| formula | space group | system | functional | remark | surface energy [J/m2] |
|---|---|---|---|---|---|
| PdCu4Zn5 | P4/mmm | (110) surface, 4.2 Å film | PBEsol | doubtful: the cells may differ in a second way, such as a distortion that only some of them made, so their differences needn't come from the stated change | 1.34 |
| Ag3 Au1 In1(112̄0) surface | R3m | 5.9 Å slab | PBEsol | - | 0.90 |
| Al3 Ga1 In1 Sb5(010) surface | Imm2 | 6.6 Å slab | LDA | doubtful: it includes the strain energy of another functional's geometry | 0.68 |
| Cl1 K2 N2(010) surface | C2/m | 6.3 Å slab | HSE06 | doubtful: it includes the strain energy of another functional's geometry | 0.21 |
| Zn2WO4 | C2/c | (001) surface, 4.3 Å film | PBEsol | doubtful: the cells may differ in a second way, such as a distortion that only some of them made, so their differences needn't come from the stated change | 0.84 |
| Ag2CuAl2 | R-3m | (10-11) surface, 4.9 Å film | LDA | doubtful: it includes the strain energy of another functional's geometry | 1.38 |
| Al2 Ni2 Pt1 Ru1(110) surface | P4mm | 3.9 Å slab | HSE06 | doubtful: it includes the strain energy of another functional's geometry | 1.88 |
| Co3 Hf2 Si4(001) surface | P2₁/c | 7.2 Å slab | PBEsol | - | 2.52 |
| Mo3 Ta2 V1(101) surface | P4/mmm | 9.0 Å slab | LDA | doubtful: it includes the strain energy of another functional's geometry | 3.60 |
| Ti3Co2Au3 | P-62m | (10-10) surface, 17.6 Å film | LDA | doubtful: it includes the strain energy of another functional's geometry | 2.67 |
| Ni4 Pt5(001) surface | C2/m | 7.6 Å slab | MACE-MPA-0 (machine-learned potential) | - | 1.92 |
| Ba2Sr8Mg | C2/m | (001) surface, 8.7 Å film | GAM | doubtful: it includes the strain energy of another functional's geometry | 0.58 |